Computed values

H_i in amorphous InGaZnO4 with a low mass density of 5.53 g/cm³, simulation cell of 168 atoms, sample ID 4, Fermi level at the conduction band bottom, energies vs. ½H2 | r2SCAN meta-GGA (remark: a learned potential made the glass; not checked against measurements; includes a lasting rearrangement of the glass) | formation energy at the energetically preferred site for a hydroxyl beside a pair of trapped electrons, net charge -1: -0.42 eV